formula  space group  system  functional  remark  result
ScTi3Bi2P2  P-3m1  P3m1 order with 2% unlike pairs  r2SCAN  doubtful: a label or description may not fit the structure that was computed  electronic DOS in a window of about ±0.4 eV centered on the Fermi energy 0.553 states/eV per atom; total energy minus that of the P3m1 configuration in which 24% of pairs are unlike -9.653 meV atom⁻¹
ordered Zr<sub>0.5</sub>Ti<sub>0.5</sub>Pt<sub>5</sub>  No. 12  -  AM05  -  electronic DOS in a window of about ±0.4 eV centered on the Fermi energy 0.793 states/eV per atom
HfTa2TiO8  P2/m  at 2.5 GPa  PBEsol  -  electronic DOS in a window of about ±0.4 eV centered on the Fermi energy 0.392 states/eV per atom; DOS spin polarization near E<sub>F</sub> 38.49 %; maximum site-projected spin moment 0.567 μB
ZrPt4S7Se3  P3m1  +1.6% biaxial strain in the (0001) plane, other dimensions held  rev-vdW-DF2  -  electronic DOS in a window of about ±0.4 eV centered on the Fermi energy 0.163 states/eV per atom; energy relative to the unstrained structure 6.612 meV atom⁻¹; average in-plane normal stress (+ tensile, − compressive) 3.389 GPa
Ba4Rh2AgAuN2  P4/mmm  P4/mmm order with 0% unlike pairs  r2SCAN  -  electronic DOS in a window of about ±0.4 eV centered on the Fermi energy 0.397 states/eV per atom; energy relative to the I4/mmm ordering -1.316 meV atom⁻¹
C<sub>8</sub>H<sub>4</sub>As<sub>2</sub>  No. 14  -  LDA  doubtful  electronic DOS in a window of about ±0.4 eV centered on the Fermi energy 0.032 states/eV per atom
La<sub>10</sub>Ag<sub>8</sub>ZnPt  No. 139  -  HISS  -  electronic DOS in a window of about ±0.4 eV centered on the Fermi energy 0.675 states/eV per atom
Pd<sub>3</sub>Fe<sub>7</sub>  No. 12  spin-restricted  PBEsol  -  electronic DOS in a window of about ±0.4 eV centered on the Fermi energy 1.853 states/eV per atom; relative energy vs. the run started from ferromagnetic order 261.7 meV per Fe atom
Hf<sub>9</sub>Ta<sub>2</sub>NbO<sub>3</sub>  No. 164  -  PBEsol  -  electronic DOS in a window of about ±0.4 eV centered on the Fermi energy 0.667 states/eV per atom
cupric oxide  No. 14  constrained to the AgO lattice  PBEsol  -  electronic DOS in a window of about ±0.4 eV centered on the Fermi energy 0.870 states/eV per atom
ZrTiSe6  P-1  -  rVV10  -  electronic DOS in a window of about ±0.4 eV centered on the Fermi energy 0.165 states/eV per atom
ZrNbSe<sub>3</sub>Te  No. 6  (001) in-plane biaxial strain of +3%, no out-of-plane cell relaxation  HSE12s  -  electronic DOS in a window of about ±0.4 eV centered on the Fermi energy 0.478 states/eV per atom
Ti<sub>3</sub>Ni<sub>4</sub>Ge<sub>4</sub>  No. 71  under biaxial strain of +1% in the (001) plane  vdW-DF3-opt1  -  electronic DOS in a window of about ±0.4 eV centered on the Fermi energy 0.611 states/eV per atom; energy relative to the unstrained structure 2.418 meV atom⁻¹; average in-plane normal stress (+ tensile, − compressive) 3.128 GPa
Zn4N2Se  Cmcm  -  LDA  -  electronic DOS in a window of about ±0.4 eV centered on the Fermi energy 0.069 states/eV per atom
ordered PtS<sub>0.6</sub>Se<sub>1.2</sub>Te<sub>0.2</sub>  No. 156  (0001) in-plane biaxial strain of +2.25%, no out-of-plane cell relaxation  rev-vdW-DF2  -  electronic DOS in a window of about ±0.4 eV centered on the Fermi energy 0.302 states/eV per atom; energy relative to the unstrained structure 14.13 meV atom⁻¹; average in-plane normal stress (+ tensile, − compressive) 4.842 GPa
Os<sub>5</sub>Sn<sub>2</sub>Si  No. 139  -  PBEsol  doubtful: the average over energy may be far from the value at the Fermi level itself, and can even change the other way  electronic DOS in a window of about ±0.4 eV centered on the Fermi energy 0.709 states/eV per atom
pentatantalum trisilicide  No. 140  constrained to the Pu<sub>5</sub>Si<sub>3</sub> lattice  PBEsol  -  electronic DOS in a window of about ±0.4 eV centered on the Fermi energy 0.652 states/eV per atom
Ti<sub>3</sub>C<sub>2</sub>As  No. 194  -  r²SCAN+D3(BJ)  -  electronic DOS in a window of about ±0.4 eV centered on the Fermi energy 0.412 states/eV per atom
La<sub>3</sub>Cu<sub>4</sub>Ga<sub>4</sub>  No. 217  -  OFR2  -  electronic DOS in a window of about ±0.4 eV centered on the Fermi energy 0.487 states/eV per atom
FeRuZn<sub>6</sub>  No. 63  applied [010]–[001] shear of +0.75%  PBEsol  -  electronic DOS in a window of about ±0.4 eV centered on the Fermi energy 0.360 states/eV per atom; maximum site-projected spin moment 2.060 μB; energy relative to the unstrained structure 0.200 meV atom⁻¹; shear stress 0.656 GPa
SnSi7  R-3m  -  WC  -  electronic DOS in a window of about ±0.4 eV centered on the Fermi energy 0.180 states/eV per atom
Mo<sub>7</sub>Co<sub>6</sub>  No. 166  uniaxially strained by +1.5% along [1-100]  PBEsol  -  electronic DOS in a window of about ±0.4 eV centered on the Fermi energy 1.048 states/eV per atom; energy relative to the unstrained structure 2.773 meV atom⁻¹; stress along the uniaxial loading direction (positive for tension) 4.697 GPa
Fe<sub>13</sub>Ir<sub>3</sub>  No. 123  -  PBEsol  -  electronic DOS in a window of about ±0.4 eV centered on the Fermi energy 0.858 states/eV per atom; DOS spin polarization near E<sub>F</sub> 8.17 %; maximum site-projected spin moment 2.636 μB
Au3RuF7  Imm2  -  HSE06  -  electronic DOS in a window of about ±0.4 eV centered on the Fermi energy 0.166 states/eV per atom; DOS spin polarization near E<sub>F</sub> -59.87 %; maximum site-projected spin moment 1.457 μB
Sr4In3AuN4  I4mm  -1.5% biaxial strain in the (001) plane  HSE06  -  electronic DOS in a window of about ±0.4 eV centered on the Fermi energy 0.180 states/eV per atom
FeNi<sub>7</sub>B<sub>4</sub>  No. 35  applied [001]–[010] shear of +1.5%  PBEsol  -  electronic DOS in a window of about ±0.4 eV centered on the Fermi energy 0.704 states/eV per atom; DOS spin polarization near E<sub>F</sub> -10.87 %; maximum site-projected spin moment 1.628 μB; energy relative to the unstrained structure 0.643 meV atom⁻¹; shear stress 1.610 GPa
Fe<sub>2</sub>Co<sub>3</sub>Ga  No. 164  under biaxial strain of +3% in the (0001) plane  r2SCAN  -  electronic DOS in a window of about ±0.4 eV centered on the Fermi energy 0.334 states/eV per atom; DOS spin polarization near E<sub>F</sub> -3.36 %; maximum site-projected spin moment 3.003 μB
Mn<sub>5</sub>FeC<sub>2</sub>  No. 31  -  LDA  -  electronic DOS in a window of about ±0.4 eV centered on the Fermi energy 1.156 states/eV per atom
Nb<sub>4</sub>WCr<sub>3</sub>N<sub>4</sub>  No. 38  uniaxially strained by +0.5% along [100]  r2SCAN  -  electronic DOS in a window of about ±0.4 eV centered on the Fermi energy 0.351 states/eV per atom; energy relative to the unstrained structure 0.427 meV atom⁻¹; stress along the uniaxial loading direction (positive for tension) 2.324 GPa
Sr<sub>2</sub>YScPd<sub>4</sub>Zn<sub>4</sub>  No. 12  -  r2SCAN  -  electronic DOS in a window of about ±0.4 eV centered on the Fermi energy 0.578 states/eV per atom
HfFe<sub>4</sub>Al<sub>8</sub>  No. 139  under an applied pressure of 5 GPa  WC  -  electronic DOS in a window of about ±0.4 eV centered on the Fermi energy 0.529 states/eV per atom; DOS spin polarization near E<sub>F</sub> -14.02 %; maximum site-projected spin moment 1.219 μB
Mo2Te8TiW  Imm2  under uniaxial strain of +2.4% in the [010] direction  r²SCAN+rVV10  -  electronic DOS in a window of about ±0.4 eV centered on the Fermi energy 0.422 states/eV per atom; energy relative to the unstrained structure 1.267 meV atom⁻¹; stress along the uniaxial loading direction (positive for tension) 0.759 GPa